First-principles data

## amorphous gallium zinc oxide with an atomic Ga:Zn ratio of 5:1, Ga atom (bonded to 4 O at 1.83 to 1.87 Å) (the highest in coupling of 3 such), pristine, quenched model 4
HSE06 on r2SCAN geometries results
remark: such values missed their lab check; a learned potential made the glass
C_Q (e²qQ/h) of ⁷¹Ga: 14.9 MHz